At the PBEsol on HSE06 geometries level, the Ca–vacancy complex (Ca(Al)–V(N)) in AlN (charge +1, spin 1/2, about Cs symmetry, nucleus: Al with 4 N at 1.87 to 1.93 Å, 2.97 Å from the atom with the most spin, mean of 2 alike) (remark: the isotropic part lacks core polarization) shows a ²⁷Al isotropic hyperfine coupling constant of 9.05 MHz and a ²⁷Al anisotropic hyperfine constant b (A∥ = a + 2b) of 0.52 MHz.
According to HSE06, the Ge–Mg complex (Ge(Al)–Mg(Al)) in sapphire (Al2O3) (charge -1, spin 1/2, about C3 symmetry, nucleus: Al with 6 O at 1.84 to 1.99 Å, 3.5 Å from the atom with the most spin, mean of 3 alike) (remark: this charge is never the stable one; the isotropic part lacks core polarization) has a ²⁷Al isotropic hyperfine coupling constant of 6.45 MHz and a ²⁷Al anisotropic hyperfine constant b (A∥ = a + 2b) of 0.59 MHz.